At the DFT-PBEsol level, AuIn2 [Fm-3m] shows an electron-phonon coupling parameter of 0.386 and an electron mean free path at 300 K of 15.55 nm.

According to DFT-PBEsol, rock-salt ScSb [#225] (at 6 GPa) has an electron-phonon coupling parameter of 0.117 and an electron mean free path at 300 K of 27.20 nm.